[DFT-LDA] As4Se3S3, sheet (remark: doubtful: it includes the strain energy of another functional's geometry): mixing enthalpy ΔH_mix with respect to As2Se3 and As2S3 in the same 2D structure = 2.056 meV/atom